{"formula": "Ga3AgCu4La2", "sg": "P-4m2", "xc": "r²SCAN", "real part of the dielectric constant at a wavelength of 633 nm": -8.0, "ε2 at 633 nm": 15}
{"formula": "Au7Mg3", "sg": "C2/m", "xc": "r²SCAN", "real part of the dielectric constant at a wavelength of 633 nm": -16, "ε2 at 633 nm": 11}
{"formula": "Ba2Pd6AuGe", "sg": "C2/m", "xc": "r²SCAN", "real part of the dielectric constant at a wavelength of 633 nm": 2.5, "ε2 at 633 nm": 20}
{"formula": "Sc6GaAs2", "sg": "P-62m", "xc": "r²SCAN", "real part of the dielectric constant at a wavelength of 633 nm": 6.9, "ε2 at 633 nm": 20}